CHGNet 0.3.0 (machine-learned potential) run on delta-TiH2 (Fm-3m) (remark: without LO-TO splitting) finished: highest zone-center phonon = 749 cm⁻¹
PET-OMAD-S (machine-learned potential) run on D019 YAl3, -3.6% (0001) biaxial strain (remark: without LO-TO splitting) finished: highest zone-center phonon = 300 cm⁻¹
EAM (force field) run on orthorhombic TiWCu2 (No. 25) (remark: doubtful: it relaxed to a cell whose proportions differ from the given one's by over 8%; without LO-TO splitting) finished: highest zone-center phonon = 258 cm⁻¹
PBEsol run on cubic Sr2SnTiO6 (No. 225) (remark: without LO-TO splitting) finished: highest zone-center phonon = 823 cm⁻¹
PET-OMat-S+D3(BJ) (machine-learned potential) run on InSbSe2Te (R3m) (remark: without LO-TO splitting) finished: highest zone-center phonon = 189 cm⁻¹
MACE-MPA-0 (machine-learned potential) run on cubic SnC7 (No. 215) (remark: without LO-TO splitting) finished: highest zone-center phonon = 1023 cm⁻¹
Stillinger-Weber (force field) run on trigonal ordered Cd0.5Hg0.5Se (No. 156) (remark: without LO-TO splitting) finished: highest zone-center phonon = 249 cm⁻¹
SevenNet-0 (machine-learned potential) run on Cu2CdWO4 (I4mm) (remark: without LO-TO splitting) finished: highest zone-center phonon = 613 cm⁻¹